| Compound | Space group | System | Method | Density of states within about 0.2 eV of the Fermi energy [states/eV per atom] | Spin polarization ratio near the Fermi energy [%] | Maximum local spin moment [Bohr magnetons] | Strain energy [meV atom⁻¹] | Uniaxial stress σ (positive in tension) [GPa] |
|---|---|---|---|---|---|---|---|---|
| cubic Tl2RhF6 | Fm-3m, no. 225 | -2% uniaxial strain along [110] | PBEsol | 0.764 | -88.83 | 0.523 | 0.353 | -0.379 |